DFT (r2SCAN) predicts that an ordered alloy formed by replacing 1 out of every 16 Ru atoms with Nb in Ru (P6_3/mmc, No. 194) (neutral Ru15Nb cell of symmetry P-6m2, in tension along [0001], other stresses relaxed) has a distance between the Ru-Ru neighbours that the load stretches most (at 0% tensile strain) of 2.651 Å, a distance between the Ru-Ru neighbours that the load stretches most (at 1% tensile strain) of 2.667 Å, a distance between the Ru-Ru neighbours that the load stretches most (at 2.5% tensile strain) of 2.693 Å, a distance between the Ru-Ru neighbours that the load stretches most (at 5% tensile strain) of 2.738 Å, a distance between the Ru-Ru neighbours that the load stretches most (at 7.5% tensile strain) of 2.787 Å and a distance between the Ru-Ru neighbours that the load stretches most (at 8.8% tensile strain) of 2.823 Å.